r²SCAN+rVV10 predicts that a ferroelectric Pca2_1 Hf0.5Zr0.5O2(001) film sandwiched between O-terminated RuO2(100) electrodes under short-circuit conditions (8 cation planes thick, ordered alloy, rutile RuO2 strained to fit the film, abrupt single-domain model, polarization counted from cubic fluorite, with 1/2 N added for each outermost cation at its top interface) (remark: not checked against measurements; sensitive to spin) has a polarisation-induced change in mean electron barrier Δφ_n (both interfaces, up state minus down state) of 0.80 eV.

r²SCAN+rVV10 gives Na/1T-ZrS2 monolayer (single adatom) (remark: may depend on the cell and k-mesh) a nearest-neighbor S distance at the lowest-energy site of 2.74 Å, a height h at the preferred adsorption site, above the top atom of the clean surface of 1.74 Å, a Bader charge at the most stable site of 0.90 e and an unsigned Hirshfeld spin moment of the adatom in its ground-state adsorption site of 0.00 μ_B.

r²SCAN with semicore states predicts that an O atom (bonded to 3 Ga at 1.84 to 1.90 Å) in amorphous Ga-Zn oxide (Ga:Zn = 5:1) (defect-free, quenched sample 5) (remark: such values missed their lab check; a learned potential made the glass) has an oxygen-17 quadrupolar coupling C_Q of 5.84 MHz.

RPBE predicts that cubic carborundum in F-43m, No. 216 (stretched along [100] with all other stress components relaxed to a constant 4 GPa hydrostatic pressure, stress and strain in excess of their hydrostatic values) has a tensile Cauchy stress σ at a strain of 1% of 3.27 GPa, a tensile Cauchy stress σ at a strain of 2.5% of 8.34 GPa, a tensile Cauchy stress σ at a strain of 5% of 17.2 GPa, a tensile Cauchy stress σ at a strain of 7.5% of 26.3 GPa, a tensile Cauchy stress σ at a strain of 10% of 35.5 GPa and a tensile Cauchy stress σ at a strain of 12.5% of 44.5 GPa.

HSE06 on r²SCAN geometries predicts that an In atom (bonded to 6 O; to 7 O without the defect; 3.96 Å from the defect) at an O vacancy with one H 2.7 Å away (charge -1; as H on metal; the missing O was bonded to 1 In and 3 Zn; the metals nearest to the vacant site are Zn at 1.6 Å, Zn at 1.8 Å, In at 2.0 Å, Zn at 2.2 Å and Zn at 3.1 Å) in amorphous multicomponent oxide with In, Ga and Zn cations in a mole ratio of 5:1:6 (remark: such values missed their lab check, which had only other elements; a learned potential made the glass; it may ionize in a larger cell; metals trap two of the electrons, and in HSE06 such forms are almost never as stable as charge +1) has a ¹¹⁵In NQCC (C_Q) of 222 MHz.

ωB97X-D3(BJ) gives gaseous Y(iPr)Cl2⁻ (doublet, anion of: dichloro(isopropyl)yttrium) a Hirshfeld charge of the yttrium atom of 0.17 e, a Hirshfeld charge on the isopropyl group of -0.37 e, a q_Hirshfeld per Cl atom of -0.40 e, a Hirshfeld N_α − N_β for the Y atom of 0.85, a Hirshfeld spin population on the isopropyl ligand of 0.12 and a Hirshfeld spin population per Cl atom of 0.02.

PBEsol on r²SCAN geometries predicts that an extra Zn atom in amorphous SnO2 (Fermi level at mid-gap) (remark: not checked against measurements; a learned potential made the glass) has a preferred charge state of 2 e.

rev-vdW-DF2 gives an ordered monolayer of the thiol C6HF5S (R-SH → RS* + ½ H2, R = pentafluorophenyl) on bare (110)-oriented tantalum surface (remark: not checked against measurements; a small difference, which magnifies errors; at one density or more, a packing with broken molecules is lower, so the layer may not last) a reaction energy ΔE_r per molecule inserted into the monolayer (from 3.72 to 4.35 molecules/nm², negative if downhill) of -2.8 eV.

r²SCAN with HSE06 band edges gives the point defect Ti_Al in luzonite Ga0.75Al0.25As (chemically ordered alloy) (remark: such peaks were too low in GaN; this method missed its lab check on levels) a PL band maximum ħω_max for radiative capture of a CBM electron in charge state +1 of 0.88 eV.

HSE06 gives the C_N–Mg_B center in hexagonal boron nitride (at the measured lattice, charge +1, spin 1/2, about Cs symmetry, nucleus: B with 2 N at 1.42 to 1.45 Å and 1 C at 1.49 Å, 2.93 Å from the atom with the most spin, mean of 2 alike) (remark: in a test radical the isotropic part was over 25% off the all-electron value) a smallest-magnitude principal value of the ¹¹B hyperfine tensor of 7.17 MHz, an intermediate-magnitude principal value of A(¹¹B) of 11.2 MHz, a ¹¹B principal hyperfine component A_zz (largest in magnitude) of 13.8 MHz and a core-polarization contribution to the ¹¹B isotropic hyperfine coupling constant of -0.68 MHz.

DD-r²SCAN gives Al on Si's site next to Si on N's site in beta-Si3N4 in P63/m (on the N site with 3 Si neighbours at a mean 1.73 Å, net spin 1 μB at charge +3 and 0 μB at charge +2, in a metastable form at charge +3) (remark: it has rearranged away from the named sites; one charge is never the lowest (negative U); such values missed their lab check) an energy released on relaxing charge state +3 from the equilibrium geometry of charge state +2 to its own of 0.89 eV, a S_HR in charge state +3, from the geometry of charge state +2 of 14, an effective phonon energy at charge +3, +3/+2 configuration coordinate of 53 meV, an energy released on relaxing charge state +2 from the equilibrium geometry of charge state +3 to its own of 1.01 eV, a S_HR in charge state +2, from the geometry of charge state +3 of 15 and an effective phonon energy at charge +2, +3/+2 configuration coordinate of 59 meV.

rev-vdW-DF2//r²SCAN+rVV10 gives the reaction F(g) → F(surface) on initially bare Ru(10-10), after adsorbing 4.4 F per nm² (0.92 nm² cell) (remark: r2SCAN+rVV10 missed its lab check; its electronic state is in doubt; r2SCAN+rVV10's magnetism here may be an artefact) an avg. reaction energy, zero to current coverage of -4.53 eV.

LAK on r²SCAN geometries gives an In atom (bonded to 5 O; 3.70 Å from the defect) at an O vacancy (charge 0; the missing O was bonded to 3 Zn; nearest metals Zn at 1.5 Å, Zn at 1.7 Å, Zn at 1.7 Å, Zn at 2.9 Å and Zn at 3.2 Å) in amorphous oxide of In and Zn in the atomic ratio 1:2 (remark: such values missed their lab check, which had only other elements; a learned potential made the glass; the sign means little, as η is near 1) a ¹¹⁵In NQCC (C_Q) of -282 MHz.

LAK on r²SCAN geometries predicts that an In atom (bonded to 5 O; 3.77 Å from the defect) at an O vacancy (charge +2; the missing O was bonded to 2 Ga and 2 Zn; nearest metals Ga at 2.1 Å, Zn at 2.2 Å, Zn at 2.3 Å, Ga at 2.4 Å and In at 3.4 Å) in amorphous InGaZnO4 quenched at 3 K/ps (remark: such values missed their lab check, which had only other elements; a learned potential made the glass) has a ¹¹⁵In NQCC (C_Q) of -251 MHz.

optB86b-vdW on r²SCAN geometries gives the point defect Au_Al in tetragonal Ru-Al compound Ru2Al3 in I4/mmm, No. 139 (most stable of the symmetry-inequivalent sites) (remark: not checked against measurements) a dissolution energy of Au with elemental bulk Au and Al as reference states of 2.05 eV.

PBEsol on HSE06 geometries gives the point defect Cr_Zn in zinc monoxide (charge +1, spin 3/2, about Cs symmetry, nucleus: Cr with 4 O at 1.88 to 1.92 Å, part of the defect and with the most spin) a N↑ − N↓ in the atom's Voronoi cell of 2.576 electrons.